Calculated properties

B2GP-PLYP-D3(BJ)//ωB97X-D3(BJ) predicts that gaseous Rh(N2) (name: (dinitrogen)rhodium) (remark: not checked against measurements) has a vertical ionisation energy (VIE) of 7.51 eV, an adiabatic ionization potential of 7.41 eV, a VEA of 0.56 eV, an electron affinity (adiabatic) of 1.21 eV and an anion vertical electron detachment energy (VEDE) of 1.22 eV.
rev-vdW-DF2 predicts that substitutional Ti at a top-layer Sc site of the Sc-terminated ScSi(010) surface (axes c < a < b) has a height of Ti relative to the top atomic plane of the clean surface of -0.24 Å, a Ti displacement from the ideal lattice site of 0.24 Å, a nearest-neighbor Ti–Si distance of 2.66 Å, a nearest-neighbor Ti–Sc distance of 3.01 Å, a Bader charge of the titanium atom of 1.02 e and a maximum relaxation distance of any host atom of 0.06 Å.
ωB97M-V/SMD//B3LYP-D4 predicts that the second activated complex formed as F⁻ breaks the Sn–O bond of Sn(OH)$_{2}$F-OSn(OH)$_{3}$ (a cluster mimicking SnO$_{2}$) in aqueous solution (3 further explicit waters, etchant at 1 mol/L, a path on which the metal first binds the new group; at this point: Sn-O breaks) has a Wiberg bond order (WBO) of the tin–oxygen bond to the leaving group of 0.05, an IAO-derived charge of the tin center of 2.03 e and an IAO charge q(O) of the leaving atom of -0.90 e.
PBEsol on HSE06 geometries gives a Mg dopant on a Si site in β-silicon nitride (P6$_{3}$/m, no. 176) (charge 0, spin 1, about Cs symmetry, nucleus: N with 3 Si at 1.74 to 1.77 Å, 2.84 Å from the atom with the most spin, mean of 2 alike) a ¹⁴N isotropic hyperfine coupling constant of 2.25 MHz, a ¹⁴N dipolar HFCC A$_{dip}$ (A∥ = A$_{iso}$ + 2A_dip) of 2.78 MHz, a ¹⁴N nuclear quadrupole coupling constant of -1.25 MHz and a Voronoi spin population of the atom of 0.105 electrons.
transition-state theory on rev-vdW-DF2//r2SCAN+rVV10 gives (dimethylamino)trimethylsilane adsorbed on NH$_{2}$/NH$_{3}$-terminated AlN(0001), with NH$_{2}$ on 3/4 and NH$_{3}$ on 1/4 of the topmost Al atoms (supercell area of 1.00 nm²) (remark: not checked against measurements; the polar slab has an unscreened field) a log10 of the molecular desorption rate constant in s⁻¹ at 150 °C of 12.1.
LAK on r2SCAN geometries gives an O atom (bonded to 3 In and 1 Ga; 2.91 Å from the defect) at interstitial H (charge -1; as a hydroxyl; nearest metals In at 2.4 Å, In at 2.5 Å, In at 2.9 Å, Ga at 2.9 Å and Ga at 3.3 Å) in amorphous indium gallium zinc oxide with an atomic ratio of In:Ga:Zn = 3:1:1 (remark: such values missed their lab check; a learned potential made the glass; metals trap two of the electrons, and in HSE06 such forms are almost never as stable as charge +1) a ¹⁷O quadrupolar coupling constant C_Q of -3.05 MHz.
GGA-PBEsol predicts that Zr2Au2In (P4/mbm) (r2SCAN structure) has a ρ₀λ product along a (constant mean free path approximation) of 27.4 ×10⁻¹⁶ Ω m², a ρ₀λ product along c (constant mean free path approximation) of 12.4 ×10⁻¹⁶ Ω m² and a resistivity × mean free path (constant MFP, based on direction-averaged conductivity) of 19.5 ×10⁻¹⁶ Ω m².
optB88-vdW//rev-vdW-DF2 predicts that an adlayer of MoCp on Mo(321) (A = 1.67 nm²) (remark: not checked against measurements; a forced packing, past saturation) has an integral formation energy per adsorbate at 4.8 nm⁻², Mo(s)/CH$_{4}$(g)/H$_{2}$(g) references of 4.91 eV.
rev-vdW-DF2 predicts that SiO* + * → O* + Si* on Ir(211), with * a surface site (remark: the saddle has no imaginary mode on a rigid slab) has an O-Si bond length in the transition state (breaking bond) of 2.80 Å, a Bader charge on the adsorbate in the transition state (net) of 0.15 e and a zero-point energy correction to the forward activation energy of -0.03 eV.
RPBE on rescaled r2SCAN geometries gives a free-standing (110) slab, 0.72 nm thick, of scandium trialuminide (Al$_{3}$Sc) (Pm$\bar{3}$m, no. 221) (ordered array of 4.2 oxygen adatoms per nm² on the upper face of 5 atomic layers ending in aluminum on both sides) (remark: not checked against measurements) an energy of adsorption per oxygen atom from 1/2 O$_{2}$, negative when bound, neglecting zero-point vibrations of -4.01 eV.
HSE06 ΔSCF on r2SCAN geometries predicts that F at an interstitial site adjacent to F at an interstitial site in IGZO (InGaZnO$_{4}$) (P2/m, no. 10) (Ga and Zn ordered in rows, charge 0, on the O site with 2 Ga at 1.89 to 1.90 Å and 2 Zn at 1.99 to 2.34 Å, atom: O with 1 O at 1.47 Å, 1 Ga at 1.94 Å and 1 Zn at 1.95 Å, part of the defect) (remark: such values missed their lab check) has an O 1s binding energy minus its site-averaged value in the defect-free lattice of 2.13 eV.
transition-state theory on RPBE//r2SCAN+rVV10 predicts that the reaction O-SiH2(NHtBu)* + NH3 → O-SiH2(NH2)* + tBuNH2 (co-reactant's ligand exchange; following O-H* + SiH2(NHtBu)2 → O-SiH2(NHtBu)* + tBuNH2; the grafted Si is bonded to one O of the surface) on hydroxylated α-cristobalite SiO$_{2}$(101) with 4.9 single silanols per nm² (surface supercell of 1.63 nm²) (remark: r2SCAN+rVV10 missed its lab check on barriers; a higher saddle may lie on the way; a lower path may exist; the products lie above the transition state) has a log10(rate/s⁻¹) per free site from the gas at 1 Torr, 100 °C of -11.4, a log10(rate/s⁻¹) per free site from the gas at 1 Torr, 200 °C of -8.8, a log10(rate/s⁻¹) per free site from the gas at 1 Torr, 300 °C of -7.1, a log10(rate/s⁻¹) per free site from the gas at 1 Torr, 400 °C of -5.8, a log10(k/s⁻¹) from the adsorbed state at 100 °C of -4.4 and a log10(k/s⁻¹) from the adsorbed state at 200 °C of -1.1.
r2SCAN on r2SCAN+rVV10 geometries predicts that one Ar atom in vitreous Si$_{4}$O$_{5}$N$_{2}$ (diffusion bottleneck of a single cell, in an Si7N3O4 ring, centered 2.15 Å from the closest atom of the guest-free glass, closest contact d(Ar–O) = 2.57 Å) (remark: not checked against measurements; a learned potential made the glass) has a permeation activation energy E$_{P}$ (maximum along the most favorable pathway through the glass, measured from the free gas) of 1.60 eV and a diffusion barrier (highest point on the lowest-barrier path through the glass, relative to the lowest-energy site) of 1.45 eV.
HSE06 on r2SCAN geometries gives an O atom (bonded to 2 In and 1 Ga; 3.03 Å from the defect) at an O vacancy (charge +2; the missing O was bonded to 1 In, 1 Ga and 1 Zn; nearest metals Zn at 2.2 Å, In at 2.2 Å, Ga at 2.3 Å, Zn at 3.3 Å and In at 3.4 Å) in amorphous indium gallium zinc oxide with an atomic ratio of In:Ga:Zn = 4:2:3 (remark: such values missed their lab check; a learned potential made the glass) a ¹⁷O quadrupolar coupling constant C_Q of 5.42 MHz.
transition-state theory on rev-vdW-DF2//r2SCAN+rVV10 gives the reaction [C2H3O2]* + HfCl4 → Cl* + [C2H3O2]HfCl3* at a full inhibitor layer of acetic acid (bound by AcOH → C2H3O2* + ½ H2; 6.8 per nm²), less one molecule per cell, on clean cobalt (0001) surface (A = 1.47 nm², P = 10 Pa) (remark: not checked against measurements; from a constrained structure, not a true saddle; the product can fall back, so it assumes a further step that takes 1 s; with estimated vibrations) a log10 of the net turnover frequency in s⁻¹ at 150 °C, neglecting competing reactions of -1.8, a log10 of the net turnover frequency in s⁻¹ at 250 °C, neglecting competing reactions of -1.5 and a log10 of the net turnover frequency in s⁻¹ at 350 °C, neglecting competing reactions of -1.2.
RPBE + transition-state theory with r2SCAN vibrations gives the Hf vacancy on the Hf/Si-terminated (001) surface of FeB-type HfSi (lowest-energy termination, no surface reconstruction) (remark: the same calculation in r2SCAN missed its lab check on pure metals' adatoms; this ideal face wouldn't be stable in equilibrium) a log10 D of the defect itself, not weighted by its concentration, in cm²/s at 300 °C along [010] of -16.7, a log10 surface mass diffusivity δD [cm³/s], stoichiometric crystal, [010] direction, 100 °C of -40.5, a log10 surface mass diffusivity δD [cm³/s], stoichiometric crystal, [010] direction, 300 °C of -29.6 and a log10 surface mass diffusivity δD [cm³/s], stoichiometric crystal, [010] direction, 400 °C of -26.6.
B3LYP-D4/C-PCM predicts that the second transition state in the aqueous cleavage of the Hf-O bond of Hf(OH)3-OAl(OH)2(H2O) (a cluster model of doped or mixed HfO2) by F⁻ (3 further explicit waters, etchant at 1 mol/L, a path on which the metal first binds the new group; at this point: Hf-O breaks) has a length of the Hf–O bond to the leaving group of 3.270 Å and a magnitude of the imaginary wavenumber of 92 1/cm.
scalar-relativistic PBE0 gives the B–Ta pair (neutral atoms, isolated) (lowest-energy electronic solution found, vs. two non-interacting atoms) (remark: not checked against measurements; lacks spin-orbit coupling, which matters here) an interaction energy at a separation of 0.7 Å of 185.8 eV, an interaction energy at a separation of 0.8 Å of 109.4 eV, an interaction energy at a separation of 0.9 Å of 64.71 eV, an interaction energy at a separation of 1 Å of 38.66 eV, an interaction energy at a separation of 1.1 Å of 22.93 eV and an interaction energy at a separation of 1.2 Å of 13.21 eV.
transition-state theory on ωB97M-V//r2SCAN+rVV10 predicts that the reaction H* + H* → H2(g) (recombinative desorption) at the two atoms of one dimer (Si-H and Si-H) on H-passivated Si(001)-(2×1) with one Ge atom immediately below the reaction site (surface supercell of 2.36 nm²) (remark: r2SCAN+rVV10 missed its lab check on barriers) has a log k (base 10, s⁻¹), 400 °C of -8.0, a log k (base 10, s⁻¹), 600 °C of -3.0, a log k (base 10, s⁻¹), 800 °C of 0.0 and a log k (base 10, s⁻¹), 1000 °C of 2.2.
PBEsol on HSE06 geometries gives Sn on In's site with added H (charge +2; 7.1 Å into the amorphous In3GaZn2O8 from the interface; nearest its centre are O at 1.1 Å, H at 1.5 Å and Sn at 1.5 Å) in a stack of a-Al$_{2}$O$_{3}$/a-In$_{3}$GaZn$_{2}$O$_{8}$ stack (remark: atoms' shifts narrowly missed their lab check; one small model of the interface) an initial-state In 3d core-electron binding energy shift (ΔCEBE) induced by the defect on one atom lying 2.7 Å from its centre, the higher in value of 2 classes at that radius of 0.78 eV, an initial-state shift in the 1s binding energy of one oxygen atom caused by the defect centered 2.9 Å away of 0.46 eV, an initial-state shift in the 3d binding energy of one indium atom caused by the defect centered 2.9 Å away of 0.48 eV, an initial-state shift in the 1s binding energy of one oxygen atom caused by the defect centered 3.0 Å away of 0.66 eV, an initial-state shift in the 2p binding energy of one zinc atom caused by the defect centered 3.3 Å away of 0.53 eV and an initial-state shift in the 1s binding energy of one oxygen atom caused by the defect centered 3.3 Å away of 0.51 eV.
r2SCAN meta-GGA predicts that an O atom (of a hydroxyl; neighbours Ga at 1.86 Å (which has 4 O), In at 2.14 Å (5 O); H at 1.038 Å; 1.04 Å from the defect) at interstitial H (charge +1; as a hydroxyl; nearest metals Ga at 2.4 Å, In at 2.7 Å, Ga at 2.8 Å, In at 2.9 Å and In at 3.1 Å) in In-Ga-O in the amorphous phase (In:Ga at. ratio 1:1) (remark: not checked against measurements; a learned potential made the glass; includes a lasting rearrangement of the glass; without the cell's charged background, about 0.2 eV higher per unit of positive charge; with the core hole its sign may differ) has an O 1s XPS binding energy shift (initial-state approximation) referenced to the mean of all O sites in the defect-free film of 0.54 eV and a defect-induced initial-state shift in the O 1s binding energy of the same atom of 0.83 eV.
GGA-PBEsol predicts that HfO$_{2}$:Ba (Pca2₁, 3.12% cation-site substitution, 1.56% of O sites vacant for charge balance) (one Hf$_{31}$BaO$_{63}$ quasi-random supercell as a single-domain (001) film, equibiaxial strain of 0%, Voigt axes set with 1 on the long axis and 3 on the polarization vector counted from the fluorite structure) (remark: not checked against measurements) has a stiffness tensor element c$_{11}$ of 369 GPa, a stiffness tensor element c$_{22}$ of 362 GPa, a stiffness tensor element c$_{33}$ of 365 GPa, a stiffness tensor element c$_{23}$ of 120 GPa, a stiffness tensor element c$_{13}$ of 111 GPa and a stiffness tensor element c$_{12}$ of 140 GPa.
r2SCAN ΔSCF on r2SCAN+rVV10 geometries gives a Mo atom (bonded to 6 C, and to Si of the surface) of intact adsorbed Mo(CO)6 on clean CoSi$_{2}$(111) surface with Si–Co–Si trilayer termination (adsorption density 0.91 nm⁻²) (remark: not checked against measurements; at best metastable, as a reacted form is lower; less sure for a transition metal in a compound) a Mo 3d5/2 core-level shift vs. Mo bonded to 6 C in gaseous molybdenum hexacarbonyl (adsorbate-free surface work function added) of -0.90 eV, an initial-state part of the Mo 3d5/2 shift (relative to Mo bonded to 6 C in gaseous hexacarbonylmolybdenum, after adding the adsorbate-free surface's work function) of 1.26 eV and a final-state (screening) part of the Mo 3d5/2 shift (relative to Mo bonded to 6 C in gaseous hexacarbonylmolybdenum, after adding the adsorbate-free surface's work function) of -2.16 eV.
transition-state theory on optB88-vdW//r2SCAN+rVV10 predicts that WF6 adsorbed on a full inhibitor layer of aniline (bound by aniline → C6H6N* + ½ H2; 4.5 per nm²), less one molecule per cell, on TiN(100) (clean surface) (A = 1.78 nm², P = 10 Pa) (remark: not checked against measurements; it binds more strongly between the inhibitors; the adsorbed precursor is ionized, so this holds only at about one per cell; with estimated vibrations) has a log10 of the equilibrium fractional coverage by the intact molecule at 400 °C, ignoring reactions of -6.4.
scalar-relativistic ωB97M-V predicts that an isolated pair of neutral Ca and Lu atoms (lowest electronic state found, relative to the separate atoms) (remark: not checked against measurements) has an interaction energy at a separation of 2.2 Å of 2.530 eV, an interaction energy at a separation of 2.4 Å of 1.474 eV, an interaction energy at a separation of 2.6 Å of 0.849 eV and an interaction energy at a separation of 2.8 Å of 0.528 eV.
scalar-relativistic r2SCAN gives the Sc–Ni pair (neutral atoms, isolated) (sign convention: + for a positive Ni end, state: lowest found) a dipole moment at a separation of 1.8 Å of -1.20 D.
CCSD(T)//ωB97X-D3(BJ) predicts that the gas-phase ion-pair formation e⁻ + SF5Cl → SF4Cl⁺ + F⁻ + e⁻ (remark: not checked against measurements) has a thermochemical threshold E$_{th}$(0 K) of 9.92 eV.
r2SCAN+rVV10 with PBEsol's Born charges and ε∞ gives BaTiO$_{3}$ with the perovskite structure ((001) film at -1% biaxial strain, space group Cm, pseudocubic axes a ≤ b, single domain at 0 K and fixed strain) (remark: this method missed its lab check; functionals give different space groups; the cell is polar, so this may be a frozen ferroelectric's response; r2SCAN+rVV10 missed a lab check of how strain shifts anatase's soft mode) an electric-field-induced polarisation at 1 MV/cm along the softer of the two film-normal directions of 2.59 μC/cm2 and an electrostatic energy density stored at 1 MV/cm in the dielectrically softer direction along the film normal of 1.31 J/cm³.
r2SCAN + Boltzmann transport with electron-phonon scattering gives LiPt (P$\bar{6}$m2, no. 187) (remark: this method missed its lab check) a ρ$_{a}$(295 K), phonon-limited of 3.31 μΩ·cm, an electron-phonon resistivity at 295 K along [001] of 11.4 μΩ·cm, a resistivity due to phonon scattering at T = 295 K (1/σ$_{avg}$, with σ averaged over directions) of 4.33 μΩ·cm and an electron mean free path at 295 K, ρλ/ρ$_{ph}$ of 24.1 nm.
rev-vdW-DF2 on r2SCAN+rVV10 geometries predicts that the reaction Si-O + H2O → Si-OH + H-O of one molecule with one Si-O bond in vitreous Al$_{2}$SiO$_{5}$ (single site picked for low TS energy, d(Si–O) = 1.57 Å, attacked Si coordination 4 O, leaving O coordination 1 Si + 1 Al, ∠Si–O–Al = 147°) (remark: the same calculation in r2SCAN+rVV10 missed its lab check on reaction energies; a learned potential made the glass; other bonds change too; the search is unsure in glasses with a metal; the attacked bond doesn't fully break) has a Δ$_{r}$E relative to the infinitely separated molecule and glass, negative if exoergic of -0.53 eV.
PBEsol ΔSCF on r2SCAN+rVV10 geometries gives a surface Hf atom (bonded to 5 O; 1.9 Å below the surface's top heavy atom; one of 3 alike) of clean amorphous HfO$_{2}$ surface (remark: its lab check passed, but had no case like this; one small patch, and a learned potential made the glass; its calibration, in a metal, may not carry over; less sure for a transition metal in a compound) a Hf 4f7/2 core ionization energy (vacuum-level reference, calibrated using one measured peak) of 21.62 eV.
r2SCAN meta-GGA predicts that a free-standing (110) slab, 0.68 nm thick, of tungsten disilicide (WSi$_{2}$) (I4/mmm, no. 139) (3 atomic layers thick, top surface covered by an ordered hydrogen overlayer at 5.6 atoms nm⁻²) (remark: this method missed its lab check on elements' work functions) has a work function Φ averaged over both faces of 4.76 eV.